corundum-type V<sub>2</sub>O<sub>3</sub> (R-3c, No. 167), biaxial ε<sub>∥</sub> = +1%, (11-20) plane / DFT-LDA (remark: doubtful) / E(ε) − E(0): 2.350 meV atom⁻¹ / average of the two in-plane principal stresses (tension taken as positive): 4.104 GPa
tetragonal TaCr<sub>4</sub>Al<sub>3</sub> (P4/mmm, No. 123) / rSCAN / mean density of states in a window of roughly ±0.2 eV centred on E<sub>F</sub>: 0.361 states/eV per atom / near-E<sub>F</sub> spin polarization: -57.82 % / highest spin magnetic moment among all atomic sites: 3.028 μ_B